DFT results

crystal; symmetry; system; functional; remark; result; experiment
KLaHf2O6; Fm-3m; at 12 GPa; HSE06@PBE; -; computed direct band gap 5.064 eV; -
CaHfAl5Sb5; Cm; +1% (010) biaxial strain; DFT-PBEsol; -; mean atomic volume 22.9 Å³/atom; -
Bi5Sb3; R3m; uniaxial [11-20] strain of +1.6%, laterally clamped; DFT-r2SCAN; -; "E_strain 1.986 meV atom⁻¹; uniaxial stress (tension positive) 1.199 GPa"; -
Ba2NbZrO6; P4/mmm; -; PET-MAD-S 1.6 (machine-learned potential); -; mean atomic volume 14.3 Å³/atom; -
Zn2PI; P-6m2; under 0.5 GPa pressure; rVV10; -; mean atomic volume 22.0 Å³/atom; -
RbPbI2Br; P4/mmm; -; DFT-PBE; -; electron effective mass m* 0.13 m_e; -
dicopper tin trisulfide (Cu2SnS3); Cm; Cm-type ordering; HSE03; -; computed E_gap 0.00 eV; -
gallium nitride (GaN); P6_3/mmc; -; HSE06@PBE; -; computed E_gap 2.44 eV; GaN (phase not stated): band gap 3.4 eV (direct, approximate)
HgZnSe2; P3m1; +0.5% (0001) biaxial strain; DFT-r2SCAN; -; mean atomic volume 26.2 Å³/atom; -
perite PbBiO2Cl; -; biaxially strained by -3% in the (100) plane, cell otherwise fixed; DFT-PBEsol; -; "E_strain 17.25 meV atom⁻¹; average in-plane stress (tensile positive) -4.896 GPa"; -
Cd2ZnF6; Immm; -; DFT-PBE; -; electron effective mass m* 0.38 m_e; -
silver(III) oxide (Ag2O3); Fdd2; uniaxial [001] strain of -1.5%, laterally clamped; DFT-PBEsol; -; "hole effective mass (harmonic mean over directions) 2.662 m_e; E_strain 0.959 meV atom⁻¹; uniaxial stress (tension positive) -1.304 GPa"; -
WMoS4; P-6m2; +3% (0001) biaxial strain; DFT (LDA); -; "E_strain 27.11 meV atom⁻¹; average in-plane stress (tensile positive) 8.302 GPa"; -
Fe3Li; Pm-3m; -; DFT-PBEsol; -; frequency of the lowest Γ-point optical mode (negative values denote imaginary frequencies) 240.2 cm⁻¹; -
InAl2BN4; Cm; -; DFT-PBE; -; computed E_gap 1.72 eV; -
TaSbO5; I4mm; -; PET-MAD-S 1.6 (machine-learned potential); -; mean atomic volume 18.3 Å³/atom; -
HfZrS4; P2/m; -; PET-MAD-S 1.6+D3(BJ) (machine-learned potential); -; mean atomic volume 22.6 Å³/atom; -
rock-salt yttrium nitride; -; -; DFT-PBEsol; -; B0 171 GPa; -
Cs2CrVF10; Pmc2_1; -; DFT-r2SCAN; -; computed Eg sampled on the k-grid (possibly larger than the full-zone gap, set to 0 when less than 0.1 eV) 0.00 eV; -
HfSTe; -; sheet, +1% biaxial strain in its plane; DFT-r2SCAN; doubtful; CBM depth below vacuum 4.51 eV; -
LiZnN; P-43m; -; PET-MAD-S 1.6 (machine-learned potential); -; "transverse wave speed cT in a polycrystalline solid 4.021 km s⁻¹; Debye temperature ΘD from the average sound velocity 613.9 K"; -
copper indium oxide (CuInO2); P6_3/mmc; lattice parameters set to CuGaO2 values; DFT-PBEsol; -; "nearest-neighbor distance averaged over all atoms 1.814 angstrom; mean distance d_avg of the 6 nearest atoms from the In site 2.051 angstrom"; -
Bi2InSbTe6; -; two-dimensional structure; PBE+D4; doubtful; hole effective mass (harmonic mean over directions) 0.304 m_e; -
SnPt3S8; -; two-dimensional structure; DFT-PBEsol; -; electron effective mass m* 0.44 m_e; -
Ca2Ir2O5; P4/mmm; -; MACE-MPA-0 (machine-learned potential); -; formation enthalpy -1.52 eV/atom; -
rutile-type zirconia; -; biaxially strained by +1% in the (001) plane, cell otherwise fixed; DFT-PBEsol; without LO-TO splitting; top zone-centre optical mode 745 cm⁻¹; unstrained ZrO2 (monoclinic, P21/c): highest zone-centre phonon 757 cm⁻¹ (highest Raman-active mode, Raman spectroscopy)
tin diselenide (SnSe2); -; two-dimensional structure; DFT-PBE; -; computed direct band gap 1.098 eV; -
Ca5Fe2Ge2; Pbam; -; DFT-PBE; -; "a-axis lattice constant 7.281 angstrom; length of lattice vector b 14.61 angstrom; cell length c 4.184 angstrom"; -
aluminum phosphate (AlPO4); I-4; -; PBE+D3(BJ); -; computed E_gap 5.79 eV; AlPO4 (phase not stated): optical gap 8.1 eV
In3PAsSb; P3m1; -; RPBE; -; formation enthalpy -0.19 eV/atom; -
Cr2O2Se; I4_1md; under 4.5 GPa pressure; DFT-PBEsol; -; "DOS within ~0.2 eV of EF 0.470 states/eV per atom; spin polarization near EF 11.08 %; largest on-site spin moment 2.002 μB"; -
Cs2PbSe3; C2/m; under 1.5 GPa pressure; WC; doubtful: the gap is so narrow that the bands may be inverted; hole effective mass (harmonic mean over directions) 0.522 m_e; -